Simulation summary

BiICl4 (C2/c)
functional: r2SCAN+rVV10
I NQCC (absolute value): 2968 MHz
position of the highest-frequency peak in the iodine NQR spectrum: 890 MHz

Ti2FeIr2CuIn2 (P-4m2, no. 115)
functional: DFT (r2SCAN)
In NQCC (absolute value): 47.5 MHz
position of the highest-frequency peak in the indium NQR spectrum: 7.39 MHz

ScHfPt (Pnma, no. 62)
functional: DFT (r2SCAN)
Hf NQCC (absolute value): 1089 MHz
position of the highest-frequency peak in the hafnium NQR spectrum: 232 MHz

Cs3BiSb2O6 (P-3m1, no. 164)
functional: DFT (r2SCAN)
Sb NQCC (absolute value): 371 MHz
position of the highest-frequency peak in the antimony NQR spectrum: 111 MHz
Vzz at the O nucleus: 10.4 ×10²¹ V/m²
η of the EFG at O: 0.01
O NQCC (absolute value): 6.44 MHz
position of the highest-frequency peak in the oxygen NQR spectrum: 1.93 MHz

Ti2Mn2Rh2GaAl (P-4m2)
functional: DFT (r2SCAN)
Al NQCC (absolute value): 1.62 MHz
position of the highest-frequency peak in the aluminum NQR spectrum: 0.479 MHz

La2CuSbS5 (Cmc2_1, no. 36)
functional: DFT (r2SCAN)
Sb NQCC (absolute value): 63.7 MHz
position of the highest-frequency peak in the antimony NQR spectrum: 18.1 MHz

Ba2Cu(BO3)2 (C2/m, no. 12)
functional: r2SCAN+U
Cu NQCC (absolute value): 32.2 MHz
position of the highest-frequency peak in the copper NQR spectrum: 16.2 MHz
Vzz at the B nucleus: 2.72 ×10²¹ V/m²
η of the EFG at B: 0.22
B NQCC (absolute value): 2.67 MHz
position of the highest-frequency peak in the boron NQR spectrum: 1.34 MHz

Sr3La3ScTe8 (R-3m, no. 166)
functional: r2SCAN+rVV10
La NQCC (absolute value): 8.76 MHz
position of the highest-frequency peak in the lanthanum NQR spectrum: 1.86 MHz
Vzz at the Sc nucleus: -0.44 ×10²¹ V/m²
η of the EFG at Sc: 0.00
Sc NQCC (absolute value): 2.32 MHz
position of the highest-frequency peak in the scandium NQR spectrum: 0.496 MHz